First-principles data

[rev-vdW-DF2] hydroxyl-covered (0001) facet of hexagonal-phase La2O3 (10.0 OH/nm²), band of the symmetric La-O stretch of OH bonded to Hf and two La (mixed with the antisymmetric La-O stretch of O bonded to Hf and three La; skeletal bend at Hf bonded to two Cl and four O; one mode per cell) at the reacting site after the step O-HfCl3* + H2O → O-HfCl2(OH)* + HCl (earlier: HfCl4 binds at O-H and loses Cl as HCl), slab model with a cell area of 1.2 nm² (remark: one of several forms of this termination; the product may have lower forms): mean length of the stretching bonds = 2.520 Å
[PBEsol on HSE06 geometries] 3C-SiC in F-43m, complex formed by a C-on-Si antisite defect and the Si vacancy, 3C polytype, charge -1, spin 3/2, about Cs symmetry, nucleus: Si with 4 C at 1.83 to 1.91 Å, 5.13 Å from the atom with the most spin (remark: the isotropic part lacks core polarization): isotropic ²⁹Si hyperfine coupling a = 6.42 MHz, axial ²⁹Si hyperfine coupling b (A∥ = a + 2b) = 0.03 MHz
[HSE06] monoclinic Ga2O3, complex formed by Ca at the Ga position and the O vacancy, Ga site with 4 O neighbours at a mean 1.84 Å and O site with 3 Ga neighbours at a mean 1.91 Å, magnetic moment 2 μ_B at q = +3 and 1 μ_B at q = +2 (remark: the carrier changes its orbital on the way; from an extrapolated curve; such barriers missed their lab check, and real ones can be far lower): classical capture barrier from the configuration-coordinate curves (electron capture at charge +3) = 1.13 eV, Marcus capture barrier (electron capture at charge +3) = 1.46 eV
[HSE06 on r2SCAN geometries] F-43m GaAs with [Zr_Ga] = 1.4×10²¹ cm⁻³ (6.25% of Ga sites), periodic dopants in charge state q = 0, undoped lattice parameters from r2SCAN, w/o SOC (remark: not checked against measurements): mean energy of the third-lowest minority-spin Zr d level in the conduction band (above the valence band edge) = 4.42 eV, bottom of the third-lowest minority-spin Zr d level in the conduction band (above the valence band edge) = 4.42 eV, top of the third-lowest minority-spin Zr d level in the conduction band (above the valence band edge) = 4.43 eV, filling of the third-lowest minority-spin Zr d level in the conduction band = 0.0 %, share on Zr of the third-lowest minority-spin Zr d level in the conduction band = 42 %
[DD-PBE0 on r2SCAN geometries] interstitial Ca in amorphous Al3O3N, charge state +2, E_F at midgap, averaged over the lowest-energy site of each cell (remark: not checked against measurements; a learned potential made the glass; the glass settled further in some cells): solution energy (against a free Ca atom) = -4.07 eV
[B3LYP-D4/C-PCM] second transition state in the aqueous cleavage of the Si-Si bond of SiH(OSiH3)2-SiH3 (a cluster model of silicon's native oxide) by OH⁻ with N(CH3)4⁺, 3 further explicit waters, etchant at 1 mol/L, its parts already together, associative path; at this point: Si-Si breaks: Si-Si distance (bond to the leaving group) = 2.920 Å, magnitude of the imaginary frequency = 68 cm-1
[RPBE//rev-vdW-DF2] chd adsorbed on Ru(0001) precovered with 1.9 chd per nm², 1.59 nm² cell, chd: 1,3-cyclohexadiene (remark: the same calculation in rev-vdW-DF2 missed its lab check on clean surfaces; the clean surface's cell may differ in width): change in adsorption energy from the clean surface (positive if weaker) = 0.83 eV
[BEEF-vdW on rescaled rev-vdW-DF2 geometries] outward H diffusion step at the TiSi(210) surface terminated by Si and Ti, axes b < c < a, 1.0 H atoms/nm², from its most stable site 2.15 to 4.3 Å deep to that up to 2.15 Å deep (remark: not checked against measurements): overall barrier (without zero-point energy) = 0.65 eV
[PBEsol ΔSCF on r2SCAN+rVV10 geometries] bare NiSi(010), in the setting Pnma, whose b is the shortest axis, surface Si atom (bonded to 4 Ni and Si, and to O of the adsorbate; 0.1 Å above the adsorbate-free surface's top heavy atom; one of 2 alike) beside intact adsorbed SO2, coverage 0.89 per nm² (remark: its lab check passed, but had no case like this; the thin slab distorts; the surface is metastable, as it has a lower form): core-level Si 2p3/2 binding energy (from the Fermi level, calibrated to one measured line) = 100.00 eV, core-level Si 2p3/2 binding-energy shift (relative to the substrate's own line) = 0.24 eV
[r2SCAN] H interstitial near the Ge(111) interface with GeO2, 2.9 Å within the Ge at interface 1, 1 Ge bonding partners in the +1 state and 1 Ge in the -1 state, E_F = VBM(Ge), H2 molecule as reference (remark: one site in one model; not checked against measurements): formation energy (charge 0) = 1.17 eV, formation energy (charge -1) = 1.31 eV
[ωB97X-D3(BJ)] gas-phase reaction Ti(OH)Br3 + H2O → Ti(OH)2Br2 + HBr: activation entropy at 298 K and 1 bar (from separated reactants, singlet path) = -153.2 J/(mol K), zero-point contribution to the activation enthalpy (from separated reactants, singlet path) = -6.6 kJ/mol
[r2SCAN+rVV10] bare rutile GeO2(110) slab, etch step *OH + *OH → *O + H2O(g) (H2O forming from OH and a neighbouring OH; once the site has reacted with 2 HF), lateral cell size: 1.07 nm² (remark: not checked against measurements; a better way to the gas may need less; sensitive to the slab's thickness; the initial surface may have a lower form): overall barrier (largest rise from any state to a later one, desorption included) = 3.45 eV
[DD-RSH-CAM] Pb2ZrTiO6 in R3m, Li at the Zr position (remark: a lower state may be missing; a further charge may be stable): highest stable charge = 3 e
[PBEsol + non-self-consistent spin-orbit coupling on rescaled r2SCAN geometries] TaC in Fm-3m, free-standing (110) slab, 0.63 nm thick,, number of atomic layers: 4, T: 300 K, transport axis: [1-10] (remark: not checked against measurements): ballistic conductance per width (Fermi level shifted by -0.2 eV) = 5.99 G₀/nm, ballistic conductance per width (Fermi level shifted by -0.1 eV) = 6.11 G₀/nm, ballistic conductance per width (Fermi level shifted by +0.1 eV) = 5.51 G₀/nm, ballistic conductance per width (Fermi level shifted by +0.2 eV) = 4.02 G₀/nm
[HSE06 ΔSCF on r2SCAN+rVV10 geometries] clean InP(110) surface, surface In atom (bonded to 3 P, and to O of the adsorbate; 0.2 Å below the adsorbate-free surface's top heavy atom) beside the adsorbed product of the step MeOH → OMe* + H* (MeOH dissociates at a bond to H), adsorbed at an areal density of 0.68/nm² (remark: its lab check passed, but had no case like this; the product may have lower forms): core-level In 3d5/2 binding-energy shift (relative to the substrate's own line) = -0.32 eV
[HSE06 on r2SCAN geometries] In-Ga-Zn oxide (amorphous, 10:1:1 metal atomic ratio), O atom (bonded to 3 In and 1 Zn; 3.96 Å from the defect) at an O vacancy with one H 2.1 Å away (charge -1; as H on metal; the missing O was bonded to 3 In and 1 Zn; the metals nearest to the vacant site are In at 1.6 Å, In at 1.8 Å, Zn at 2.4 Å, In at 2.8 Å and In at 3.5 Å) (remark: such values missed their lab check; a learned potential made the glass; it may ionize in a larger cell; metals trap two of the electrons, and in HSE06 such forms are almost never as stable as charge +1; the sign means little, as η is near 1): quadrupole coupling C_Q of ¹⁷O = -1.60 MHz